First-principles data

- clean copper (111) surface, reaction Ru(tmm)(CO)3 → Ru(tmm)(CO)2* + CO* (Ru(tmm)(CO)3 = tricarbonyl(trimethylenemethane)ruthenium) at a full inhibitor layer of diethyl sulfide (bound by Et2S → C4H9S* + ½ H2; 2.7 per nm²), 1.48 nm² periodic slab model: r²SCAN+rVV10 (remark: the inhibitors move aside, over an unknown barrier) Ru–C distance of the forming or breaking bond in the activated complex 2.64 Å, C–Cu distance of the forming or breaking bond in the activated complex 1.94 Å
- InGaZnO$_{4}$ in the amorphous phase, O atom (bonded to 3 In; 1.81 Å from the defect) at interstitial H (charge +1; as a hydroxyl; nearest metals Ga at 2.4 Å, In at 2.5 Å, In at 2.7 Å, In at 2.9 Å and In at 3.0 Å): r2SCAN meta-GGA (remark: such values missed their lab check; a learned potential made the glass) electric quadrupole coupling constant C_Q of the O-17 nucleus 3.87 MHz, electric field gradient asymmetry parameter 0.25
- gaseous SiMe3(NHMe), name: trimethyl(methylamino)silane: ωB97X-D3(BJ) central atom–ligand distance d(Si–C) 1.877 Å, Si–N interatomic distance 1.731 Å, θ$_{min}$(C–Si–C) 108 °, maximum C-Si-C angle 111 °, θ$_{min}$(C–Si–N) 107 °, largest angle subtended at Si by C and N 112 °
- hydroxylated (-111) face of monoclinic-phase HfO$_{2}$ bearing 2.3 terminal and 2.3 bridging OH groups per square nanometer, surface O atom (bonded to 2 Hf, and to C of the adsorbate; 0.6 Å below the adsorbate-free surface's top heavy atom) beside intact adsorbed CoCp(CO)2, surface concentration Γ = 0.76 nm⁻²: PBEsol ΔSCF on r²SCAN+rVV10 geometries (remark: its lab check passed, but had no case like this; a bond of the surface opens; less sure, as electrons probably drifted into a level that the hole pulls down) O 1s XPS peak position on a binding-energy scale zeroed at the adsorbate-free surface's vacuum level and calibrated with one measured line 536.76 eV, ΔE$_{B}$(O 1s) relative to the substrate line 1.42 eV
- pre-reaction adduct for gas-phase formation of Si(CH$_{3}$)$_{3}$(OSiH$_{3}$) and CH$_{3}$OH from Si(CH$_{3}$)$_{3}$(OCH$_{3}$) and SiH$_{3}$OH, singlet; second reactant: a molecular model of a lone silanol, in its smallest model; surface modeled: silica: PBE0-D3(BJ)//ωB97X-D3(BJ) (remark: not checked against measurements) H(298 K) − ΣH(free reactants, 298 K) -31.6 kJ/mol
- gaseous BiH2(vinyl): PBE0-D3(BJ) total dipole moment 0.86 D, highest occupied molecular orbital (HOMO) energy -7.34 eV, computed ε$_{LUMO}$ − ε$_{HOMO}$ 6.83 eV, E$_{ZPE}$ 141.6 kJ/mol, standard-state entropy at 298 K 315 J/(mol K), harmonic frequency of the strongest IR band 1814 1/cm
- ruthenium (Ru) (space group Fm-3m), Ca substituting for Ru at the (111) coherent twin boundary: PBEsol on r²SCAN geometries (remark: not checked against measurements; the reference site may not be converged) segregation energy at the site closest to the fault plane (negative = bound) 0.432 eV, minimum segregation energy among sites near the fault, negative if attractive -0.161 eV
- gaseous InFCl, name: chlorofluoroindium: binary-encounter-Bethe (BEB) theory on Hartree-Fock orbitals with an ωB97M-V threshold (remark: not checked against measurements) maximum total electron-impact ionization cross section 7.66 Å², incident electron energy at maximum ionization cross section 84 eV
- amorphous Ga2O3, O atom (bonded to 3 Ga at 1.83 to 2.19 Å) (the lower in coupling of 2 such), defect-free, quenched sample 3: r²SCAN with semicore states (remark: such values missed their lab check; a learned potential made the glass) electric quadrupole coupling constant C_Q of the O-17 nucleus 4.38 MHz
- Mo(110)-(2×1) with 0.5 ML of O in threefold hollow sites, C atom (in C2H5; bonded to 2 H and C, and to 2 Mo of the surface) of reacted ZnEt2 (split into C2H5Zn (on Mo) and C2H5 (on Mo)), surface concentration Γ = 0.89 nm⁻²: r²SCAN on r²SCAN+rVV10 geometries (remark: other products may be lower) ground-state Bader charge of C -0.42 e, C Bader charge (core-hole state, incl. hole charge) -1.20 e, screening electrons gained by the adsorbate with the core hole (Bader count, which overstates charge transfer) 0.62
- scission of chemisorbed SiClN(CH$_{3}$)$_{2}$ into adsorbed N(CH$_{3}$)$_{2}$ and adsorbed SiCl on CsCl-type RuSi(110) with Ru/Si termination: harmonic transition-state theory on rev-vdW-DF2 (remark: this method missed its lab check on barriers) log10 k$_{fwd}$ (s⁻¹) at 200 °C 2.2, log10 k$_{fwd}$ (s⁻¹) at 300 °C 4.1, log10 k$_{fwd}$ (s⁻¹) at 400 °C 5.5, log10 of the reverse reaction rate per site in s⁻¹ at unit coverages and 300 °C 11.4
- polar dissociation of an isolated SbCl$_{2}$(SH) molecule to SbCl$_{2}$⁺ and SH⁻ by electron impact: ωB97M-V//ωB97X-D3(BJ) (remark: not checked against measurements) thermochemical onset at 0 K 8.62 eV
- gas-phase reaction YCp2Cl → YCp2 + Cl: ωB97M(2)//PBE0-D3(BJ) (remark: not checked against measurements) bond dissociation enthalpy (BDE) at 298 K 530.7 kJ/mol
- amorphous indium-zinc oxide (5:1 In:Zn), O atom (bonded to 3 In and 1 Zn; 2.82 Å from the defect) at an O vacancy holding two H (charge +2; as one H on metal and a hydroxyl; the missing O was bonded to 3 In; nearest metals In at 2.1 Å, In at 2.1 Å, In at 2.3 Å, In at 3.4 Å and In at 3.6 Å): r2SCAN meta-GGA (remark: such values missed their lab check; a learned potential made the glass; includes a lasting rearrangement of the glass) electric quadrupole coupling constant C_Q of the O-17 nucleus 3.07 MHz, electric field gradient asymmetry parameter 0.58
- TiC (space group Fm-3m), cleavage on the (311) plane, cut between atomic planes 0.65 Å apart, with C outermost on one side and Ti on the other, reconstructed in a cell of 5.30 × 6.12 Å at 107°: r2SCAN meta-GGA (remark: not checked against measurements; may depend on the slab's thickness; r2SCAN probably overstates the clean faces' magnetism) relaxed W$_{sep}$ (two-surface total, lowest-energy r2SCAN geometry found) 5.44 J/m2
- 2H-aluminum nitride, interstitial H (H$_{\mathrm{i}}$), spin magnetic moments of 1 and 0 μB in charge states 0 and -1, respectively: DD-r²SCAN (remark: one charge is never the lowest (negative U); such values missed their lab check) spectral width of the emission at T = 0 K (e⁻ capture, initial q = 0) 0.79 eV, emission FWHM at 0 K for hole capture in charge state -1 0.66 eV